First-principles data

Cu3GaMg2O8 (space group P4332) was studied in r²SCAN, where its calculated minimum direct energy gap equals 0.95 eV. ClF5 (space group Cmc21) was studied in HSE06, where its calculated minimum direct energy gap equals 5.44 eV.